Simulation summary

r²SCAN+rVV10 run on GeH4 on clean In0.5Ga0.5As(110), undissociated, 0.69 molecules/nm² (remark: the alloy is an ordered stand-in) finished: shortest bond from adsorbate H to surface In = 2.32 Å, largest change in Ge-H bond length on adsorption = 0.030 Å